reaction MoCp(CO)2(NO)* + O* → Mo(CO)2(NO)* + cyclo[CH(O)CHCHCHCH]* on Mo(110) precovered with 4.6 O per nm², slab area 1.75 × 10⁻¹⁴ cm² per cell / RPBE//rev-vdW-DF2 (remark: only an estimate, as no saddle converged; further bonds break past the saddle) / activation barrier from the separately adsorbed reactants 4.79 eV